We ran r2SCAN on tetragonal Y$_{4}$SiBi$_{2}$Br (space group I4/mmm) and found that its magnetic moment is 0.00 μB per atom.
We ran r2SCAN+rVV10 on Tl2SeO3 (space group P63) and found that its density is 7.42 g/cm³ and its cohesive energy is 3.55 eV/atom.
When tetragonal Ba$_{2}$ZrO$_{3}$F$_{2}$ (space group I$\bar{4}$m2) is calculated with HSE06, the calculated band gap is 4.20 eV.
When tetragonal YSn$_{4}$As$_{5}$ (space group I4/m) is calculated with r2SCAN, the volume is 24.3 Å³ per atom.
When monoclinic In$_{2}$ZrS$_{4}$Cl$_{2}$ (space group C2/m) is calculated with HSE06, the calculated band gap is 2.04 eV.
We ran r2SCAN on cubic Ta$_{2}$NbRu (space group Fm$\bar{3}$m) and found that its density is 13.93 g/cm³, its energy above competing phases is 20 meV/atom, its cohesive energy is 7.45 eV/atom and its states at Fermi level is 0.59 per eV per atom.
When monoclinic ErNb$_{3}$C$_{4}$ (space group P2/c) is calculated with r2SCAN, the formation energy is -0.63 eV per atom.
When monoclinic TaS$_{3}$ (space group P2$_{1}$/m) is calculated with r2SCAN+rVV10, the density is 6.14 g/cm³, the energy above competing phases is 8 meV/atom and the cohesive energy is 5.35 eV/atom. In the lab, TaS3 (phase not stated) shows a density of 5.959 g/cm³ (x-ray).
We ran DD-r2SCANH with spin-orbit coupling on PbZrS3 (space group Pnma) and found that its calculated band gap is 1.48 eV.
When orthorhombic YbAg$_{2}$ (space group Imma) is calculated with r2SCAN, the density is 9.68 g/cm³, the energy above competing phases is -28 meV/atom, the cohesive energy is 2.89 eV/atom and the states at Fermi level is 0.57 per eV per atom.
We ran r2SCAN on rhombohedral Na$_{5}$Ge(PO$_{4}$)$_{3}$ (space group R32) (remark: without LO-TO splitting) and found that its highest zone-center phonon is 1178 cm⁻¹.
When cubic Ag$_{3}$AuBr$_{4}$ (space group Pm$\bar{3}$m) is calculated with r2SCAN+rVV10, the density is 7.43 g/cm³, the energy above competing phases is 89 meV/atom and the cohesive energy is 2.68 eV/atom.